{"compound": "WO3", "space_group": "P21/c", "system": "+2.4% shear strain between [001] and [010]", "method": "PET-OMat-S (machine-learned potential)", "remark": "doubtful; without LO-TO splitting", "highest-frequency Γ mode without LO–TO splitting [cm^-1]": 1010}
{"compound": "AlPS3Se", "space_group": "P1", "method": "DFT (PBEsol)", "remark": "without LO-TO splitting", "highest-frequency Γ mode without LO–TO splitting [cm^-1]": 533}